Simulation summary

gas-phase ion-pair formation e⁻ + Pd(hfac)2 → Pd(hfac)⁺ + hfac⁻ + e⁻, hfac: hexafluoroacetylacetonato | r²SCAN-D4//ωB97X-D3(BJ) (remark: not checked against measurements) | thermochemical threshold energy at 0 K: 8.27 eV
aqueous [SbF2(OH)2]⁻, seesaw, singlet | ωB97M-V/SMD//B3LYP-D4 with no outer waters | HOMO energy: -9.405 eV | LUMO energy (may be a diffuse state): 1.109 eV | continuum solvation energy: -272.0 kJ/mol | dipole moment (about the center of mass): 4.32 D